| crystal | space group | system | method | enthalpy of formation [eV per atom] |
|---|---|---|---|---|
| CuSiB6 | Pbca | no spin | hybrid DFT (HSE06) | 0.0 |
| Na2LiSi3 | C2/c | - | DFT (r2SCAN) | -0.1 |
| pyrochlore thallium niobate | - | - | hybrid DFT (HSE06) | -2.2 |
| GeAsPo3 | P2_1/m | - | DFT (r2SCAN) | 0.1 |
| Pt5AlI2 | I4/mmm | - | r²SCAN+D4 | -0.3 |
| Pd3S | Cmcm | - | DFT (r2SCAN) | -0.3 |
| ZrAuGa | F-43m | - | DFT (r2SCAN) | -0.6 |
| germanium ditelluride (GeTe2) | Fdd2 | - | DFT (r2SCAN) | 0.0 |
| nitryl fluoride (NO2F) | Cmcm | - | r²SCAN+rVV10 | -0.5 |
| MgCdSn2P4 | I-4 | - | DFT (r2SCAN) | -0.3 |
| Ba2GaN2 | I4/mmm | - | optB86b-vdW | -0.6 |
| Pt5Zn4Ga | Pmmm | - | DFT (r2SCAN) | -0.6 |